When titanium on the indium site (site 8 of 8) in ordered InP0.125As0.75Sb0.125 in Cm (site fraction 1/16) is calculated with PBE0 (remark: doubtful: the cell isn't fully relaxed), the computed maximum gap around the Fermi energy is 0.983 eV, the computed energy gap between occupied and unoccupied states is 0.983 eV, the total spin moment per cell is 1 μ_B and the largest on-site spin moment is 0.889 μ_B.